Within r2SCAN+rVV10, PdBa2H4 (P21/m) is found to have a volumetric mass density of 5.27 g/cm³ and an E_coh per atom of 3.21 eV/atom.
Ta4SiTe4 (P4/m) was studied in r2SCAN+rVV10, where its volumetric mass density equals 7.90 g/cm³, its E_coh per atom equals 5.91 eV/atom and its density of states at the Fermi energy equals 0.094 per eV per atom.
As measured, SrRuO3 (orthorhombic, Pnma) has a density of 6.484 g/cm³. Within r2SCAN, SRO (SrRuO3) (P-6m2) is found to have a volumetric mass density of 5.93 g/cm³ and an E_coh per atom of 5.26 eV/atom.
Within r2SCAN+rVV10, NpB6O12 (C2/c) is found to have a volumetric mass density of 3.89 g/cm³, an energy above the lowest-energy combination of other phases of 33 meV/atom and an E_coh per atom of 6.68 eV/atom.
Within r2SCAN, LiAlSnF8 (P-1) is found to have a volumetric mass density of 3.20 g/cm³, an energy above the lowest-energy combination of other phases of 62 meV/atom and an E_coh per atom of 4.57 eV/atom.
Within r2SCAN+rVV10, Ga8O11F2 (C2/m) is found to have a volumetric mass density of 5.86 g/cm³, an energy above the lowest-energy combination of other phases of 46 meV/atom and an E_coh per atom of 4.89 eV/atom.
Within r2SCAN, RuZn6Hg10LiO18 (P1) is found to have a volumetric mass density of 8.09 g/cm³, an energy above the lowest-energy combination of other phases of 138 meV/atom and an E_coh per atom of 2.83 eV/atom.
Ni5Mg3Bi14As2O48 (P2) was studied in r2SCAN+U, where its volumetric mass density equals 7.95 g/cm³, its energy above the lowest-energy combination of other phases equals 47 meV/atom and its density of states at the Fermi energy equals 0.01 per eV per atom.
Within r2SCAN, Ta2Mg2SrBaN6 (Amm2) is found to have a volumetric mass density of 6.94 g/cm³, an energy above the lowest-energy combination of other phases of 15 meV/atom and an E_coh per atom of 5.63 eV/atom.
Within r2SCAN, W2TaAl2LiN6 (C2221) is found to have a volumetric mass density of 10.49 g/cm³, an energy above the lowest-energy combination of other phases of 31 meV/atom and an E_coh per atom of 6.28 eV/atom.
BeMgSi2N4 (Pc) was studied in r2SCAN, where its volumetric mass density equals 3.19 g/cm³, its energy above the lowest-energy combination of other phases equals 41 meV/atom and its E_coh per atom equals 5.59 eV/atom.
Within r2SCAN+rVV10, GaCsC9Te2 (Fmmm) is found to have a volumetric mass density of 3.84 g/cm³, an E_coh per atom of 6.25 eV/atom and a density of states at the Fermi energy of 0.019 per eV per atom.
Pd3La7 (P63mc) was studied in r2SCAN, where its volumetric mass density equals 6.96 g/cm³, its energy above the lowest-energy combination of other phases equals -16 meV/atom, its E_coh per atom equals 4.52 eV/atom and its density of states at the Fermi energy equals 1.04 per eV per atom.
Li31MnPO7Cl16 (P4mm) was studied in r2SCAN, where its volumetric mass density equals 2.05 g/cm³, its energy above the lowest-energy combination of other phases equals 96 meV/atom and its E_coh per atom equals 3.59 eV/atom.
AlWSi (P4/nmm) was studied in r2SCAN, where its volumetric mass density equals 9.25 g/cm³, its energy above the lowest-energy combination of other phases equals 51 meV/atom, its E_coh per atom equals 5.61 eV/atom and its density of states at the Fermi energy equals 0.60 per eV per atom.
Within r2SCAN, AgCuPt2Rb2 (Pmmn) is found to have a volumetric mass density of 7.31 g/cm³, an energy above the lowest-energy combination of other phases of 307 meV/atom and an E_coh per atom of 3.11 eV/atom.